DFT results

1. In3 P1 Sb2 [P4/mmm]: HSE06 ΔHf 0.21 eV atom⁻¹